With r2SCAN, we obtain for TlPTeO₅ (P1̄, triclinic) an enthalpy of formation of -1.67 eV per atom.